* SnSi5C2Ge4 in Cm, +2.4% uniaxial strain along [100]: DFT-LDA density of electronic states g(E) within roughly 0.4 eV on either side of the Fermi level 0.068 states/eV per atom, strain energy Es 4.652 meV/atom, uniaxial stress σ (positive in tension) 3.534 GPa
* γ-brass Cu5Zn8, +1% biaxial strain in the (001) plane: GGA-PBE (remark: doubtful) density of electronic states g(E) within roughly 0.4 eV on either side of the Fermi level 0.209 states/eV per atom
* Sn4Si4C5Ge3 in P3m1, -2.4% biaxial strain in the (0001) plane: rev-vdW-DF2 density of electronic states g(E) within roughly 0.4 eV on either side of the Fermi level 0.173 states/eV per atom, avg. in-plane stress (+ = tension) -5.924 GPa
* Zr3Si3P8 in P-6: DFT-LDA density of electronic states g(E) within roughly 0.4 eV on either side of the Fermi level 0.355 states/eV per atom
* Fe8Co5Ni3 in P2/m, -1.6% biaxial strain in the (001) plane: GGA-PBEsol density of electronic states g(E) within roughly 0.4 eV on either side of the Fermi level 0.966 states/eV per atom, spin polarisation of the electronic states near the Fermi level -66.57 %, largest atomic spin magnetic moment 2.737 μ_B
* W2Ti2SeTe7 in P3m1: rev-vdW-DF2 density of electronic states g(E) within roughly 0.4 eV on either side of the Fermi level 0.461 states/eV per atom
* CoFe in Fd-3m: r²SCAN+rVV10 density of electronic states g(E) within roughly 0.4 eV on either side of the Fermi level 0.805 states/eV per atom, spin polarisation of the electronic states near the Fermi level -69.78 %, largest atomic spin magnetic moment 2.878 μ_B [experiment: CoFe (Pm-3m): ordered moment = 2.9 μB (for Fe, ordered alloy, neutron diffraction and magnetometer)]
* pyrite-type SiAs2 in Pa-3: GGA-PBEsol density of electronic states g(E) within roughly 0.4 eV on either side of the Fermi level 0.189 states/eV per atom
* WS2 in Pa-3: DFT-LDA density of electronic states g(E) within roughly 0.4 eV on either side of the Fermi level 1.019 states/eV per atom
* Ta3Nb5N8 in P3m1, +1% uniaxial strain along [0001]: r²SCAN density of electronic states g(E) within roughly 0.4 eV on either side of the Fermi level 0.073 states/eV per atom, strain energy Es 2.488 meV/atom, uniaxial stress σ (positive in tension) 7.631 GPa
* ZnTe5 in Pmna, on the lattice of CdTe5: GGA-PBEsol (remark: doubtful) density of electronic states g(E) within roughly 0.4 eV on either side of the Fermi level 0.547 states/eV per atom
* Ru5GeSi2 in P2/m: GGA-PBE (remark: doubtful: the average over energy may be far from the value at the Fermi level itself, and can even change the other way) density of electronic states g(E) within roughly 0.4 eV on either side of the Fermi level 0.780 states/eV per atom
* NbSi7C8 in P3m1: r²SCAN density of electronic states g(E) within roughly 0.4 eV on either side of the Fermi level 0.118 states/eV per atom
* HfNbSi2C4 in P3m1, +0.75% uniaxial strain along [0001]: GGA-PBEsol density of electronic states g(E) within roughly 0.4 eV on either side of the Fermi level 0.267 states/eV per atom, strain energy Es 0.404 meV/atom, uniaxial stress σ (positive in tension) 1.767 GPa
* In4Ga2As3Sb3 in Amm2, at 1.5 GPa: GGA-PBEsol density of electronic states g(E) within roughly 0.4 eV on either side of the Fermi level 0.309 states/eV per atom
* In3V3As8 in Pm: GGA-PBE density of electronic states g(E) within roughly 0.4 eV on either side of the Fermi level 0.587 states/eV per atom, spin polarisation of the electronic states near the Fermi level 1.35 %, largest atomic spin magnetic moment 0.460 μ_B